| Formula | Space group | Functional | Remark | Formation enthalpy [eV/atom] |
|---|---|---|---|---|
| Cd3Zn2Te5 | I-4m2 | PET-MAD-S 1.6 (machine-learned potential) | - | -0.6 |
| Ba$_{4}$Pt$_{8}$AsP$_{3}$ | C222 | DFT (r2SCAN) | - | -1.0 |
| CsScS$_{2}$ | P6$_{3}$/mmc | DFT (PBEsol) | - | -1.8 |
| ZnInGaSnN$_{4}$ | Pm | MACE-MPA-0 (machine-learned potential) | - | -0.1 |
| MgCd$_{3}$Se$_{2}$Te$_{2}$ | Cm | DFT (r2SCAN) | - | -0.8 |
| MoSn5 | I4/mcm | DFT (r2SCAN) | - | 0.1 |
| Y$_{4}$CS$_{3}$ | I4/mmm | r²SCAN+D3(BJ) | - | -2.0 |
| In3Al2N3P2 | Cm | optB88-vdW | doubtful: it includes the strain energy of another functional's geometry | -0.5 |
| GaAl$_{3}$P$_{2}$Sb$_{2}$ | Cm | AM05 | doubtful: it includes the strain energy of another functional's geometry | -0.3 |
| Sc$_{4}$BiTe$_{3}$ | Cmmm | DFT (LDA) | - | -1.1 |
| gamma-magnesium orthogermanate | - | hybrid DFT (HSE06) | doubtful: it includes the strain energy of another functional's geometry | -2.5 |
| MgGa$_{2}$GeN$_{4}$ | I$\bar{4}$2m | PBEsol+D3 | doubtful: it includes the strain energy of another functional's geometry | -0.8 |
| Na$_{2}$Ge$_{2}$BiSbTe$_{6}$ | Cm | DFT (r2SCAN) | - | -0.4 |
| InGa4PAs4 | Imm2 | PET-MAD-S 1.6 (machine-learned potential) | - | -0.4 |
| ZrTiPd2 | P4/mmm | hybrid DFT (HSE06) | doubtful: it includes the strain energy of another functional's geometry | -0.6 |
| Ag$_{2}$SiTe$_{3}$ | Cmc2$_{1}$ | hybrid DFT (HSE06) | - | -0.2 |
| stannite-type Cu$_{2}$HgGeS$_{4}$ | - | WC | - | -0.4 |
| ZrNiZn3 | P21/m | DFT (r2SCAN) | - | -0.3 |
| B2 MgTb | - | MACE-MPA-0 (machine-learned potential) | - | -0.1 |
| RuPtNi2Al4 | P4mm | optB86b-vdW | doubtful: it includes the strain energy of another functional's geometry | -0.7 |
| ordered AlAs$_{0.2}$Sb$_{0.8}$ | Imm2 | MACE-MPA-0 (machine-learned potential) | - | -0.2 |
| Pt$_{2}$PdSn$_{6}$ | P$\bar{3}$m1 | hybrid DFT (HSE06) | doubtful: it includes the strain energy of another functional's geometry | -0.5 |
| Pt$_{4}$Zn$_{3}$Ga | I4/mmm | BEEF-vdW | doubtful: it includes the strain energy of another functional's geometry | -0.5 |
| FeN$_{4}$ (iron tetranitride) | P$\bar{1}$ | MACE-MPA-0 (machine-learned potential) | - | 0.6 |